Calculated properties

1. MnPdO4 [P-1]: PBEsol+DMFT calculated bandgap energy 1.71 eV
2. SrSnSSe [P4/mmm], keeping the SrPbSSe lattice: LDA calculated bandgap energy 0.00 eV